DFT results

Gd2 O5 Te2 Ti2 (No. 139) by DFT (r2SCAN) (remark: the magnetic order is undecided) -> largest atomic magnetic moment 6.90 μB, magnetization 0.00 T, magnetic energy difference ΔE = E_other − EFM (lowest-energy other order) -3 meV per magnetic atom
Al2SiS (I-42d) by G0W0@r²SCAN -> calculated smallest direct gap from G0W0 with spin-orbit coupling 2.39 eV, calculated minimum direct gap minus fundamental gap from G0W0 with spin-orbit coupling 0.41 eV
Sc2 Zn1 (No. 62) by r²SCAN, with independent particles -> k_film(248 nm) 1.46, film refractive index at 248 nm 1.43
thallium pentaphosphide (No. 26) by r²SCAN+rVV10, harmonic -> lowest Γ-point optical phonon frequency (r2SCAN, negative if imaginary) 14 cm^-1, highest q = 0 phonon frequency from the analytic part of the r2SCAN dynamical matrix 490 cm^-1, lowest r2SCAN phonon frequency at zone-boundary points q = G/2 (negative if imaginary) 12 cm^-1, largest imaginary phonon frequency (r2SCAN, given as negative, 0 if none) 0 cm^-1, highest phonon frequency calculated with r2SCAN 490 cm^-1, average phonon frequency (r2SCAN) 247 cm^-1
Al1 Ge3 Ti2(001) slab (No. 38) by r²SCAN+rVV10 -> surface energy per unit area 1.4 J/m^2
La1 N2 Ti2(105) slab (No. 71) by DFT (r2SCAN) -> workfunction 2.6 eV
S1 Se1 Ta5 (No. 107), spin-orbit: if heavy by the bands' velocities (r²SCAN, with PBEsol's spin-orbit correction) -> unscreened free-carrier plasma energy (r2SCAN meta-GGA, any SOC correction included) 3.32 eV
Cu2Ni3Se8 (C2/m) by DFT (PBEsol) -> V/N 18 Å³/atom
N1 Ta2 Zr1 (No. 129) by r²SCAN+rVV10 -> net transport spin polarization along the majority-spin direction 0.00 %, rms group velocity of electrons at the Fermi energy 4.47 10⁵ m/s, smallest principal plasma frequency 3.85 eV, resistivity–mean free path product 11.4 10⁻¹⁶ Ω m², resistivity × electron MFP, best axis 10.3 10⁻¹⁶ Ω m², ρ0λ along the worst transport axis 14.5 10⁻¹⁶ Ω m²
Ba8Zr3Sb4O24 (P-3m1), (0001) surface by DFT (r2SCAN) -> ionization potential 4.8 eV
Fe14 Ge1 Mn1 (No. 65) by DFT (r2SCAN) -> density ρ 7.92 g cm⁻³, ΔE vs. competing phases 37 meV per atom, atomisation energy per atom 4.53 eV per atom, D(EF) 0.64 per eV per atom
kesterite Cu2BeSnSe4 by r²SCAN+rVV10 -> rigidity modulus 31 GPa, Young's modulus 81 GPa